Computed values

| crystal | symmetry | theory | remark | directionally averaged hole effective mass (harmonic mean) [m0] |
|---|---|---|---|---|
| SbGa3Se4Te2 | Cm | r²SCAN | doubtful | 0.798 |
| LuGaO$_3$ | Imma, orthorhombic | WC | doubtful | 1.504 |
| MgCd$_7$S$_4$Se$_4$ | P3m1, trigonal | r²SCAN | - | 0.415 |
| CsK$_2$InBr$_4$ | I4/mmm, tetragonal | GGA-PBEsol | - | 0.444 |